Computed values

We ran AM05 on Pt3N (No. 182) and found that its volume is 13.3 Å³/atom.

When HfCl3 (No. 193) is calculated with revTPSS (remark: doubtful), the DOS within ~0.2 eV of E_F is 0.365 states/eV per atom.